DFT results

[r²SCAN+rVV10 with HSE06 band edges] CuAlTe2(001)/HfS2(0001) interface: Ev(CuAlTe2) - Ev(HfS2) = 0.80 eV, Ec(CuAlTe2) - Ec(HfS2) = 1.07 eV
[r²SCAN+rVV10] CdSnAs2(110)/AlInAs2(112) [zincblende (110)] interface, lattice match 2 (remark: not checked against measurements): Ev(CdSnAs2) - Ev(AlInAs2) = 0.19 eV, Ec(CdSnAs2) - Ec(AlInAs2) = -0.94 eV
[r²SCAN+rVV10 with HSE06 band edges] I4/mmm Ba4Sb2O(001) on R-3m KErS2(10-14) (remark: 4f levels left out): Ev(Ba4Sb2O) - Ev(KErS2) = 1.71 eV, Ec(Ba4Sb2O) - Ec(KErS2) = -0.53 eV
[r²SCAN+rVV10 with HSE06 band edges] R-3m BaTiF6(10-10) on P42/nmc ZrO2(001): Ev(BaTiF6) - Ev(ZrO2) = -2.58 eV, Ec(BaTiF6) - Ec(ZrO2) = -1.63 eV
[HSE06] I-42d AgGaS2(110) on I-42d ZnGeP2(110) (remark: this method missed its lab check): Ev(AgGaS2) - Ev(ZnGeP2) = -0.74 eV, Ec(AgGaS2) - Ec(ZnGeP2) = -0.33 eV
[r²SCAN+rVV10 with HSE06 band edges] SrCaSi(100)/BaO2(110) interface: Ev(SrCaSi) - Ev(BaO2) = 2.89 eV, Ec(SrCaSi) - Ec(BaO2) = -0.12 eV
[r²SCAN+rVV10 with HSE06 band edges] Sr2Si(100)/CdTe(110) interface: Ev(Sr2Si) - Ev(CdTe) = 0.98 eV, Ec(Sr2Si) - Ec(CdTe) = 0.48 eV
[r²SCAN+rVV10 with HSE06 band edges] zinc-blende BN(110)/SrS(100) interface: Ev(BN) - Ev(SrS) = -2.62 eV, Ec(BN) - Ec(SrS) = -0.25 eV
[r²SCAN+rVV10 with HSE06 band edges] KDyS2(0001)/SiC2N4(100) interface (remark: 4f levels left out): Ev(KDyS2) - Ev(SiC2N4) = 3.18 eV, Ec(KDyS2) - Ec(SiC2N4) = 0.78 eV
[r²SCAN+rVV10 with HSE06 band edges] hexagonal BN(0001)/hexagonal Si3N4(10-10) interface: Ev(BN) - Ev(Si3N4) = -0.60 eV, Ec(BN) - Ec(Si3N4) = -0.88 eV
[r²SCAN+rVV10 with HSE06 band edges] ScAlN2(100) [wurtzite (11-20)]/InN(10-10) interface: Ev(ScAlN2) - Ev(InN) = -0.56 eV, Ec(ScAlN2) - Ec(InN) = 2.96 eV
[r²SCAN+rVV10 with HSE06 band edges] PtS2(0001)/KPrTe2(0001) interface (remark: 4f levels left out): Ev(PtS2) - Ev(KPrTe2) = -1.11 eV, Ec(PtS2) - Ec(KPrTe2) = -1.51 eV
[r²SCAN+rVV10 with HSE06 band edges] ZnTe(100)/GaSb(100) interface, lattice match 2: Ev(ZnTe) - Ev(GaSb) = -0.51 eV; vs expt.: the interface of GaSb with ZnTe: valence band offset 0.34 eV (GaSb's edge is the higher, (110) face, crystalline ZnTe on GaSb(110), photoemission)
[r²SCAN+rVV10 with HSE06 band edges] AlP(100)/Ga2AsP(001) [zincblende (100)] interface, lattice match 4 (remark: not checked against measurements): Ev(AlP) - Ev(Ga2AsP) = -1.03 eV, Ec(AlP) - Ec(Ga2AsP) = -0.52 eV
[r²SCAN+rVV10 with HSE06 band edges] AuBr(001)/Ge(100) interface: Ev(AuBr) - Ev(Ge) = -1.67 eV, Ec(AuBr) - Ec(Ge) = 0.16 eV
[r²SCAN+rVV10 with HSE06 band edges] Ba3As14(010)/rhombohedral BaTiO3(11-20) interface: Ev(Ba3As14) - Ev(BaTiO3) = 2.03 eV, Ec(Ba3As14) - Ec(BaTiO3) = 0.13 eV
[r²SCAN+rVV10 with HSE06 band edges] P41212 SiO2(101) on R-3 BiI3(01-12): Ev(SiO2) - Ev(BiI3) = -2.50 eV
[r²SCAN+rVV10 with HSE06 band edges] CaGa4O7(20-1)/rhombohedral Ga2O3(10-11) interface: Ev(CaGa4O7) - Ev(Ga2O3) = 0.63 eV, Ec(CaGa4O7) - Ec(Ga2O3) = 0.48 eV
[r²SCAN+rVV10 with HSE06 band edges] P-3m1 Ge2Sb2Te5(0001) on F-43m GaSb(111)A: Ev(Ge2Sb2Te5) - Ev(GaSb) = -0.38 eV, Ec(Ge2Sb2Te5) - Ec(GaSb) = -0.66 eV
[r²SCAN+rVV10 with HSE06 band edges] SiC(110) [F-43m]/MgS(100) interface: Ev(SiC) - Ev(MgS) = -0.13 eV, Ec(SiC) - Ec(MgS) = -1.74 eV
[r²SCAN+rVV10 with HSE06 band edges] Bi2O2S(110)/CaUO4(01-12) interface: Ev(Bi2O2S) - Ev(CaUO4) = 2.29 eV
[r²SCAN+rVV10 with HSE06 band edges] AlAs(110)/SiGe(110) interface (remark: not checked against measurements): Ev(AlAs) - Ev(SiGe) = -0.97 eV, Ec(AlAs) - Ec(SiGe) = 0.00 eV
[r²SCAN+rVV10 with HSE06 band edges] BaSb2O6(11-20)/AlInAs2(001) [zincblende (100)] interface: Ev(BaSb2O6) - Ev(AlInAs2) = -3.58 eV, Ec(BaSb2O6) - Ec(AlInAs2) = -0.11 eV
[r²SCAN+rVV10 with HSE06 band edges] SiC(110) [F-43m]/tetragonal GeO2(110) interface: Ev(SiC) - Ev(GeO2) = 1.95 eV, Ec(SiC) - Ec(GeO2) = 0.43 eV
[r²SCAN+rVV10 with HSE06 band edges] As2Se3(010)/AgAlSe2(101) interface: Ev(As2Se3) - Ev(AgAlSe2) = 0.06 eV, Ec(As2Se3) - Ec(AgAlSe2) = -0.28 eV
[r²SCAN+rVV10 with HSE06 band edges] B4C(010)/CeO2(111) interface: Ev(B4C) - Ev(CeO2) = 1.58 eV, Ec(B4C) - Ec(CeO2) = 1.89 eV
[r²SCAN+rVV10 with HSE06 band edges] rhombohedral Ga2O3(01-12)/K2HgO2(101) interface: Ev(Ga2O3) - Ev(K2HgO2) = 0.08 eV, Ec(Ga2O3) - Ec(K2HgO2) = 1.42 eV
[r²SCAN+rVV10 with HSE06 band edges] Rb2O(110)/GaP(110) interface: Ev(Rb2O) - Ev(GaP) = 0.73 eV, Ec(Rb2O) - Ec(GaP) = 1.27 eV
[r²SCAN+rVV10 with HSE06 band edges] AlAs(110)/SrMg2Sb2(0001) interface: Ev(AlAs) - Ev(SrMg2Sb2) = -0.71 eV, Ec(AlAs) - Ec(SrMg2Sb2) = -0.02 eV
[r²SCAN+rVV10 with HSE06 band edges] PbSe(100)/cubic HfO2(111) interface: Ev(PbSe) - Ev(HfO2) = 2.78 eV
[r²SCAN+rVV10 with HSE06 band edges] Ca2SiO4(010)/Ta2O5(100) interface: Ev(Ca2SiO4) - Ev(Ta2O5) = 0.52 eV, Ec(Ca2SiO4) - Ec(Ta2O5) = 1.76 eV
[r²SCAN+rVV10 with HSE06 band edges] P63/mmc MoSe2(0001) on Fd-3m MgAl2O4(111): Ev(MoSe2) - Ev(MgAl2O4) = 0.51 eV, Ec(MoSe2) - Ec(MgAl2O4) = -5.35 eV